First-principles data

PbZnBP2O9 (P-1); DFT (r2SCAN); electron DOS effective mass: 7.6 mₑ; effective density of states for electrons at T = 300 K: 5.2e+20 cm⁻³; splitting between the lowest CB and the next like-spin CB: 0.00 eV; separation between the spin-up and spin-down conduction band minima: 4.00 eV; effective mass of a hole (m*h): 4.7 mₑ; valence band DOS mass: 4.2 mₑ
ruarsite (RuAsS) (P2_1/c); DFT (r2SCAN); electron DOS effective mass: 1.9 mₑ; effective density of states for electrons at T = 300 K: 6.4e+19 cm⁻³; energy offset of the second conduction band from the first: 0.06 eV; effective mass of a hole (m*h): 1.2 mₑ; valence band DOS mass: 2.7 mₑ; effective DOS Nv (T = 300 K): 1.1e+20 cm⁻³